Calculated properties

gaseous ZrCl3(OMe), name: trichloro(methoxo)zirconium
functional: binary-encounter-Bethe (BEB) theory on G0W0 levels//ωB97X-D3(BJ)
remark: not checked against measurements
σ_ion (total, electron impact, 12 eV): 0.0984 Å²
σ_ion (total, electron impact, 15 eV): 2.48 Å²
σ_ion (total, electron impact, 20 eV): 6.94 Å²
σ_ion (total, electron impact, 30 eV): 13.0 Å²
σ_ion (total, electron impact, 50 eV): 17.8 Å²
σ_ion (total, electron impact, 70 eV): 18.8 Å²

amorphous Al2O3 on amorphous InGaZnO4, O vacancy with added 2 Cl (charge 0; 0.4 Å into the amorphous InGaZnO4 from the interface; nearest its centre are Cl at 0.9 Å, Cl at 2.4 Å and Al at 2.5 Å) in a stack
functional: PBEsol on HSE06 geometries
remark: atoms' shifts narrowly missed their lab check; one small model of the interface; includes a wider rearrangement of the stack
change in initial-state Al 2p binding energy caused by the defect at one atom 2.5 Å from its centre: 0.23 eV
change in initial-state O 1s binding energy caused by the defect at one atom 2.6 Å from its centre: 0.64 eV
change in initial-state Al 2p binding energy caused by the defect at one atom 2.7 Å from its centre: -0.06 eV
change in initial-state O 1s binding energy caused by the defect at one atom 2.8 Å from its centre: 0.12 eV
change in initial-state Al 2p binding energy caused by the defect at one atom 2.9 Å from its centre: 0.19 eV
change in initial-state Al 2p binding energy caused by the defect at one atom 3.3 Å from its centre: -0.09 eV

clean p(2×2)-reconstructed Si0.5Ge0.5(100) surface with asymmetric dimers, C atom (in CH3; bonded to 3 H, and to Ge of the surface) of reacted InMe3 (split into CH3In (on Ge and Si), CH3 (on Ge) and CH3 (on Si)), surface coverage 0.82 nm⁻²
functional: r2SCAN ΔSCF on r2SCAN+rVV10 geometries
remark: not checked against measurements; one random arrangement of the alloy; other products may be lower
ΔBE(C 1s) vs. C bonded to 3 H and In in InMe3(g): -0.33 eV
ground-state (initial-state) contribution to the C 1s binding-energy shift relative to C bonded to 3 H and In in gaseous InMe3: 1.42 eV
ΔBE_FS(C 1s) vs. C bonded to 3 H and In in gas-phase In(CH3)3: -1.75 eV

a 2-atom Nb cluster on bare RuAl(110), lowest form found, unreacted with the surface
functional: RPBE
remark: the same calculation in r2SCAN+rVV10 missed its lab check
island binding energy per atom with respect to well-separated adatoms (> 0 if bound): -0.25 eV
detachment energy of one atom to an isolated adatom: -0.49 eV
formation energy per atom relative to the bulk metal: 0.76 eV
per-atom atomisation energy of the adsorbed cluster into gas-phase atoms, leaving the clean slab: 5.63 eV

(101)-oriented alpha-cristobalite SiO2 with 4.9 Q3 Si-OH surface sites per nm², band of the O-H stretch of hydrogen-bonded OH bonded to Hf (one mode per cell) at the reacting site before the step O-Hf(C5H5)(OH)2* + H2O → O-Hf(OH)3* + CpH (earlier: HfCp(NMe2)3 binds at O-H and loses NMe2 as HNMe2, then H2O replaces the grafted group's NMe2 with OH, releasing HNMe2 (twice)), 1.6 nm² surface cell
functional: rev-vdW-DF2
remark: not checked against measurements
out-of-plane IR intensity per cell: 73 km/mol

ScF3(100) at its fivefold site, reaction Sc(C2H5)2* + F* + Zn(C2H5)2(g) → Sc(C2H5)3* + ZnF(C2H5)(g) at a top Sc atom (originally bonded to 5 F), 1.62 nm² cell
functional: HSE06-D3(BJ)//r2SCAN+rVV10
remark: not checked against measurements; includes a rearrangement of the surface
energy change on ligand uptake: 1.97 eV

bare a-HfO2, recoil ejection of O from the surface, 1.19 nm² slab at 0 K, O launched along the outward normal from 1.21 Å below the top atom, 3 bonds to substrate Hf
functional: PBEsol on r2SCAN geometries
remark: not checked against measurements; a learned potential made the glass
frozen-geometry removal energy E_rem of neutral O: 9.94 eV

ordered Mg0.5Zn0.5Se in P-4m2, #115, interstitial F (F(i)), chemically ordered alloy
functional: r2SCAN+rVV10
remark: a lower state may be missing
number of unpaired electrons in the +1 charge state: 0.0
number of unpaired electrons in the 0 charge state: 1
number of unpaired electrons in the -1 charge state: 0.0